DFT results

formula	method	remark	thermochemical threshold energy at 0 K [eV]
dissociative ionization of gaseous WOF₄(AsH₃) by electron impact to give WOF₄ + AsH₃⁺ + 2 e⁻	PBE0-D3(BJ)//ωB97X-D3(BJ)	not checked against measurements	10.06